First-principles data

PBEsol on HSE06 geometries run on beta-Si₃N₄ (P6₃/m), Y-for-Si substitution, charge -2, spin 1/2, about Cs symmetry, nucleus: N with 2 Si at 1.62 to 1.65 Å and 1 Y at 2.11 Å, 2.11 Å from the atom with the most spin, mean of 2 alike (remark: this charge is never the stable one; the sign means little, as η is near 1) finished: ¹⁴N quadrupole coupling constant e²qQ/h = -1.50 MHz
r²SCAN on HSE06 geometries run on wurtzite AlN, nitrogen–aluminum divacancy, charge +1, spin 1/2, about C1 symmetry, nucleus: N with 4 Al at 1.88 to 1.90 Å, 2.91 Å from the atom with the most spin, the lower in isotropic coupling's size of 2 such finished: ¹⁴N quadrupole coupling constant e²qQ/h = -0.09 MHz, site spin magnetisation (Voronoi-cell integration) = 0.033 electrons